Gd2Ti2O7 (C2/m) by r2SCAN shifted to the HSE06 gap -> refractive index n for 589 nm light polarised at 10° to the c axis 1.96, refractive index n along [010] at λ = 589 nm 1.98, refractive index at 589 nm nearly normal to the bc plane 1.98 [measured: Gd2Ti2O7 (Fd-3m): refractive index = 2.34 (film, approximate)]
BrC<sub>2</sub>CsN<sub>2</sub>Ni (I4/mmm) by r2SCAN shifted to the HSE06 gap -> n<sub>o</sub>(589 nm) 1.82, real part of the refractive index for E ∥ c at 589 nm 1.90
K2TiBr4F2 (C2/m) by r2SCAN+rVV10 shifted to the HSE06 gap -> refractive index for 589 nm light polarised at an angle of 51° to the a-axis 1.79, refractive index n for 589 nm light polarised at 39° to the c axis 2.08, refractive index n along [010] at λ = 589 nm 2.18
FeI<sub>4</sub>Rb<sub>2</sub> (P2<sub>1</sub>) by r2SCAN+U+rVV10 shifted to the HSE06 gap -> refractive index n along [010] at λ = 589 nm 1.88, refractive index for 589 nm light polarised at an angle of 30° to the a-axis 1.89, refractive index n for 589 nm light polarised at 10° to the c axis 1.90
Cs2PbGeO4 (Pmmn) by r2SCAN shifted to the HSE06 gap + SOC -> index of refraction along a at a wavelength of 589 nm 1.96, refractive index n along [010] at λ = 589 nm 1.99, real part of the refractive index for E ∥ c at 589 nm 1.92
SrAlON (Pca21) by r2SCAN shifted to the HSE06 gap -> index of refraction along a at a wavelength of 589 nm 1.95, refractive index n along [010] at λ = 589 nm 2.03, real part of the refractive index for E ∥ c at 589 nm 1.94
Ba<sub>2</sub>BiNa<sub>2</sub>Sb (P-6m2) by r2SCAN+rVV10 shifted to the HSE06 gap -> n<sub>o</sub>(589 nm) 3.77, real part of the refractive index for E ∥ c at 589 nm 3.52
Br<sub>6</sub>GaRb<sub>2</sub>Sc (R-3) by r2SCAN+rVV10 shifted to the HSE06 gap -> n<sub>o</sub>(589 nm) 2.03, real part of the refractive index for E ∥ c at 589 nm 1.99
Rb3KU2Se6 (C2/m) by r2SCAN+rVV10 shifted to the HSE06 gap -> refractive index n for 589 nm light polarised at 15° to the c axis 2.09, refractive index for 589 nm light polarised at an angle of 32° to the a-axis 2.30, refractive index n along [010] at λ = 589 nm 2.33
K2ScHBr6 (P-1) by r2SCAN+rVV10 shifted to the HSE06 gap -> refractive index for 589 nm light polarised at an angle of 37° to the a-axis 1.77, refractive index n for 589 nm light polarised at 27° to the c axis 1.81, index of refraction at 55° to the b-axis for a wavelength of 589 nm 1.95
Cl<sub>2</sub>Co<sub>2</sub>O<sub>5</sub>Sr<sub>3</sub> (Imm2) by r2SCAN+U shifted to the HSE06 gap -> index of refraction along a at a wavelength of 589 nm 2.26, refractive index n along [010] at λ = 589 nm 2.10, real part of the refractive index for E ∥ c at 589 nm 2.40
silver fluorosilicate (Ag<sub>2</sub>SiF<sub>6</sub>) (C2/m) by r2SCAN shifted to the HSE06 gap -> refractive index n along [010] at λ = 589 nm 1.54, refractive index n for 589 nm light polarised at 13° to the c axis 1.54, refractive index for 589 nm light polarised at an angle of 51° to the a-axis 1.56
AgKPuSe<sub>3</sub> (Cmcm) by r2SCAN+rVV10 shifted to the HSE06 gap -> index of refraction along a at a wavelength of 589 nm 2.38, refractive index n along [010] at λ = 589 nm 2.63, real part of the refractive index for E ∥ c at 589 nm 2.33
Ba<sub>2</sub>SSe (R3m) by r2SCAN+rVV10 shifted to the HSE06 gap -> n<sub>o</sub>(589 nm) 2.24, real part of the refractive index for E ∥ c at 589 nm 2.33
Bi<sub>2</sub>HfNi<sub>4</sub>Sb<sub>2</sub>Zr<sub>2</sub> (I-42m) by r2SCAN shifted to the HSE06 gap -> n<sub>o</sub>(589 nm) 5.42, real part of the refractive index for E ∥ c at 589 nm 5.69
C<sub>14</sub>H<sub>14</sub>B<sub>2</sub>N<sub>2</sub>O<sub>12</sub>Pt (P-1) by r2SCAN+rVV10 shifted to the HSE06 gap -> refractive index for 589 nm light polarised at an angle of 30° to the a-axis 1.54, refractive index n for 589 nm light polarised at 18° to the c axis 1.84, index of refraction at 41° to the b-axis for a wavelength of 589 nm 1.98
LiCa3Si2N5 (C2/c) by r2SCAN shifted to the HSE06 gap -> refractive index for 589 nm light polarised at an angle of 9° to the a-axis 2.12, refractive index n along [010] at λ = 589 nm 2.20, refractive index at 589 nm approximately along c* 2.20
AgKSe<sub>3</sub>Zr (Cmcm) by r2SCAN+rVV10 shifted to the HSE06 gap -> index of refraction along a at a wavelength of 589 nm 3.52, refractive index n along [010] at λ = 589 nm 2.84, real part of the refractive index for E ∥ c at 589 nm 3.77
AsNiO<sub>5</sub>Zn (Pnma) by r2SCAN+U shifted to the HSE06 gap -> index of refraction along a at a wavelength of 589 nm 2.17, refractive index n along [010] at λ = 589 nm 2.60, real part of the refractive index for E ∥ c at 589 nm 2.31
YCrTiO5 (Pbam) by r2SCAN+U shifted to the HSE06 gap -> index of refraction along a at a wavelength of 589 nm 2.15, refractive index n along [010] at λ = 589 nm 2.18, real part of the refractive index for E ∥ c at 589 nm 2.17
AtScSe (Pmmn) by r2SCAN shifted to the HSE06 gap + SOC -> index of refraction along a at a wavelength of 589 nm 3.69, refractive index n along [010] at λ = 589 nm 3.15, real part of the refractive index for E ∥ c at 589 nm 3.09
In<sub>4</sub>S<sub>9</sub>Sb<sub>2</sub> (P-3c1) by r2SCAN shifted to the HSE06 gap -> n<sub>o</sub>(589 nm) 3.70, real part of the refractive index for E ∥ c at 589 nm 3.63
ILiPbSe (R3m) by r2SCAN+rVV10 shifted to the HSE06 gap -> n<sub>o</sub>(589 nm) 2.95, real part of the refractive index for E ∥ c at 589 nm 2.99
Cu2Nb8O21 (C2/m) by r2SCAN shifted to the HSE06 gap -> refractive index n along [010] at λ = 589 nm 2.66, refractive index at 589 nm nearly normal to the bc plane 2.81, refractive index n for 589 nm light polarised at 8° to the c axis 3.25
YAgPuS4 (Imma) by r2SCAN+rVV10 shifted to the HSE06 gap -> index of refraction along a at a wavelength of 589 nm 2.86, refractive index n along [010] at λ = 589 nm 3.80, real part of the refractive index for E ∥ c at 589 nm 3.09
CGT (CrGeTe<sub>3</sub>) (R-3) by r2SCAN+rVV10 shifted to the HSE06 gap -> n<sub>o</sub>(589 nm) 4.44, real part of the refractive index for E ∥ c at 589 nm 3.59
CaLaPTe (R3m) by r2SCAN+rVV10 shifted to the HSE06 gap -> n<sub>o</sub>(589 nm) 3.79, real part of the refractive index for E ∥ c at 589 nm 3.51
AtLaS (R-3m) by r2SCAN shifted to the HSE06 gap + SOC -> n<sub>o</sub>(589 nm) 2.49, real part of the refractive index for E ∥ c at 589 nm 2.45